Simulation summary

a 5-atom Sn cluster on α-cristobalite SiO2(101) with 4.9 F per nm² (lowest heaped or upright form) was studied in r2SCAN+rVV10, where its r<sub>min</sub>(Sn-Sn) within the cluster equals 2.80 Å, its nearest-neighbor distance to a surface F atom equals 3.55 Å, its overall charge state of the cluster from Bader charge analysis equals 0.11 e, its total Hirshfeld spin moment of the cluster equals 0.0 μB and its cluster–substrate binding energy excluding the relaxation of the detached cluster (positive = bound) equals 0.44 eV.
Within r2SCAN+rVV10, 5-atom Sn cluster on the Ru(0001) surface (most favorable stacked or standing-up configuration) (remark: the program warned about an electronic state) is found to have a r<sub>min</sub>(Sn-Sn) within the cluster of 3.06 Å, a nearest-neighbor distance to a surface Ru atom of 2.63 Å, an overall charge state of the cluster from Bader charge analysis of 1.02 e, a total Hirshfeld spin moment of the cluster of 0.0 μB and a cluster–substrate binding energy excluding the relaxation of the detached cluster (positive = bound) of 11.98 eV.
5-atom Sn cluster on the W(110) surface (most favorable stacked or standing-up configuration) was studied in r2SCAN+rVV10, where its r<sub>min</sub>(Sn-Sn) within the cluster equals 2.92 Å, its nearest-neighbor distance to a surface W atom equals 2.67 Å, its overall charge state of the cluster from Bader charge analysis equals -0.08 e, its total Hirshfeld spin moment of the cluster equals 0.0 μB and its cluster–substrate binding energy excluding the relaxation of the detached cluster (positive = bound) equals 11.60 eV.
Within r2SCAN+rVV10, a 4-atom Sn cluster on TiN(111) capped by 1 ML NH occupying the N sites of the following layer (most favorable stacked or standing-up configuration) (remark: an idealized termination) is found to have a r<sub>min</sub>(Sn-Sn) within the cluster of 2.80 Å, a nearest-neighbor distance to a surface N atom of 2.34 Å, an overall charge state of the cluster from Bader charge analysis of 0.08 e, a total Hirshfeld spin moment of the cluster of 0.0 μB and a cluster–substrate binding energy excluding the relaxation of the detached cluster (positive = bound) of 1.32 eV.